r2SCAN meta-GGA gives Cu2CdSnSeS3 (Cm) (remark: doubtful: the gap is so narrow that the bands may be inverted) a hole mass (harmonic mean over directions) of 0.246 m_e.
r2SCAN+D3(BJ) predicts that Hf2TiSe3S3 (P1) has a hole mass (harmonic mean over directions) of 0.294 m_e, a highest zone-centre vibration of the computed cell of 320.4 cm⁻¹ and an energy of mixing from Hf2TiSe6 and Hf2TiS6 in the R-3 structure of 1.312 meV/atom.
BLYP gives AgGa5S4Se4 (P-42m) (remark: doubtful: the gap is so narrow that the bands may be inverted) a hole mass (harmonic mean over directions) of 0.915 m_e.
PBEsol+D3 predicts that ZnN2F2 (C2/m) (remark: doubtful: the cell isn't fully relaxed) has a hole mass (harmonic mean over directions) of 3.640 m_e.
AM05 predicts that NaAgTe (F-43m) has a hole mass (harmonic mean over directions) of 0.188 m_e, a shear modulus (Hill average) of 12.00 GPa, a Young's modulus (Hill average) of 31.96 GPa, an elastic constant C11 of 46.02 GPa and an elastic constant C12 of 24.44 GPa.
r2SCAN meta-GGA predicts that HfSiC2 (Pmc2_1) has a hole mass (harmonic mean over directions) of 0.444 m_e.
DFT-LDA gives Rb2P3N3 (Fmmm) (remark: doubtful) a hole mass (harmonic mean over directions) of 0.539 m_e.
r2SCAN meta-GGA gives RbAuSeS2 (C2/c) a hole mass (harmonic mean over directions) of 1.355 m_e.
r2SCAN+rVV10 gives VPb2Br6 (C2/m) a hole mass (harmonic mean over directions) of 1.776 m_e and a largest spin moment on one atom of 2.688 μB.
r2SCAN meta-GGA predicts that RbN3 (P4/mmm) has a hole mass (harmonic mean over directions) of 2.182 m_e.
r2SCAN+D3(BJ)-ATM predicts that Sr3Bi2O8 (R-3m) has a hole mass (harmonic mean over directions) of 0.925 m_e.
r2SCAN+D3(BJ) predicts that Cs3H2F (Immm) (remark: doubtful) has a hole mass (harmonic mean over directions) of 1.200 m_e.